Calculated properties

ZrAg9 [C2/m]; DFT-r2SCAN; width of the hyperbolic region 0.00 eV; average interband dielectric loss factor ε″ over the 800–2500 nm band 41
Cs2NaAs [P63/mmc]; r2SCAN+rVV10; slope of E_g versus pressure 145 meV/GPa; computed derivative of the band gap with respect to ln V -1.99 eV; computed dE_g^dir/d ln V -2.17 eV; bulk modulus of elasticity 13.7 GPa